First-principles data

With r²SCAN, we obtain for K impurity in HfN [Fm3̄m] (rich limits set by the pure elements or spontaneous vacancies, ignoring other compounds) (remark: this method missed its lab check) a Q (V_Hf mechanism, equilibrium, Hf-rich, from the most stable site) of 5.33 eV and an equilibrium activation energy for diffusion by the Hf vacancy mechanism, relative to its most stable site (N-rich limit) of 4.44 eV.
With PBEsol on r²SCAN geometries, we obtain for dissolved Fe in HfC [Fm-3m] (rich limits set by the pure elements or spontaneous vacancies, ignoring other compounds) (remark: the same calculation in r2SCAN missed its lab check; this route is in doubt) a Q (V_Hf mechanism, equilibrium, Hf-rich, from the most stable site) of 11.28 eV and an equilibrium activation energy for diffusion by the Hf vacancy mechanism, relative to its most stable site (C-rich limit) of 10.06 eV.